DFT results

| crystal | system | theory | remark | MTCS at 100 eV [Å²] | MTCS at 300 eV [Å²] | MTCS at 1000 eV [Å²] | MTCS at 3000 eV [Å²] |
|---|---|---|---|---|---|---|---|
| two-atom system of uncharged Ni and Ba in free space | energy: CM frame, scattering: classical, potential: repulsive part, state: lowest found | scalar-relativistic MP2 | not checked against measurements; far from CCSD(T), as second order isn't enough | 4.18 | 2.75 | 1.57 | 0.832 |
| an isolated pair of neutral Rh and Te atoms | lowest electronic state found, classical scattering by the repulsive part of the potential, by centre-of-mass energy | scalar-relativistic LDA | not checked against measurements | 5.25 | 3.47 | 1.95 | 1.07 |
| two-atom system of uncharged O and Tc in free space | energy: CM frame, scattering: classical, potential: repulsive part, state: lowest found | scalar-relativistic Hartree-Fock | not checked against measurements | 2.48 | 1.56 | 0.804 | 0.364 |
| two-atom system of uncharged Li and Pd in free space | energy: CM frame, scattering: classical, potential: repulsive part, state: lowest found | scalar-relativistic CCSD(T) | not checked against measurements | 1.91 | 1.02 | 0.449 | 0.179 |
| an isolated pair of neutral Sr and In atoms | lowest electronic state found, classical scattering by the repulsive part of the potential, by centre-of-mass energy | scalar-relativistic PBE0 | not checked against measurements | 5.27 | 3.23 | 1.81 | 0.952 |
| two-atom system of uncharged Sc and La in free space | energy: CM frame, scattering: classical, potential: repulsive part, state: lowest found | scalar-relativistic CCSD(T) | not checked against measurements; a point of its curve is missing; less sure, as one determinant describes the pair poorly | 4.76 | 2.89 | 1.47 | 0.755 |
| two-atom system of uncharged F and Te in free space | energy: CM frame, scattering: classical, potential: repulsive part, state: lowest found | scalar-relativistic MP2 | not checked against measurements | 3.24 | 1.98 | 0.969 | 0.450 |
| two-atom system of uncharged Cu and Ga in free space | energy: CM frame, scattering: classical, potential: repulsive part, state: lowest found | scalar-relativistic ωB97M-V | not checked against measurements | 3.59 | 2.28 | 1.22 | 0.616 |